DFT results

## xenotime HoPO4
r²SCAN results
remark: the highest polar mode's
TO phonon at Γ: 1061 cm⁻¹

## rock-salt KF
r2SCAN+D4 results
TO phonon at Γ: 197 cm⁻¹
observed: zone-centre TO phonon 191 cm⁻¹ (300 K, absorption spectra)

## perovskite MgKF3 [#221]
PBE+D3 results
remark: the highest polar mode's
TO phonon at Γ: 451 cm⁻¹

## wulfenite (MoPbO4) [#88]
HSE results
remark: the highest polar mode's
TO phonon at Γ: 783 cm⁻¹

## zinc-blende CuCl
B3LYP results
TO phonon at Γ: 124 cm⁻¹
observed: zone-centre TO phonon 181 cm⁻¹ (single crystal)

## BaMnO3 [P63mc]
PBE+U results
remark: the highest polar mode's
TO phonon at Γ: 623 cm⁻¹

## K2CrO4 [Pnma]
PBE+D3 results
remark: the highest polar mode's
TO phonon at Γ: 945 cm⁻¹

## chalcopyrite FeCuS2
HSEsol results
remark: the highest polar mode's
TO phonon at Γ: 370 cm⁻¹

## delafossite InCuO2 [#166]
PBE+D3 results
remark: the highest polar mode's
TO phonon at Γ: 600 cm⁻¹

## xenotime ErPO4
r2SCAN+D3 results
remark: the highest polar mode's
TO phonon at Γ: 1070 cm⁻¹

## fluorite-type SrCl2
PBE+D3 results
TO phonon at Γ: 139 cm⁻¹
observed: zone-centre TO phonon 141 cm⁻¹ (fluorite, single crystal, infrared)

## cubic Cu3N
optB88-vdW results
remark: the highest polar mode's
TO phonon at Γ: 634 cm⁻¹

## wurtzite CdS [P63mc]
r2SCAN+D3 results
remark: the highest polar mode's
TO phonon at Γ: 238 cm⁻¹
observed: zone-centre TO phonon 243 cm⁻¹ (wurtzite, E1, Raman spectroscopy)

## Li2GeO3 [#36]
PBE0 results
remark: the highest polar mode's
TO phonon at Γ: 821 cm⁻¹

## TiS3 [#11]
HSE06+D3 results
remark: the highest polar mode's
TO phonon at Γ: 583 cm⁻¹

## 9R-RuBaO3 [#166]
HSEsol results
remark: the highest polar mode's
TO phonon at Γ: 731 cm⁻¹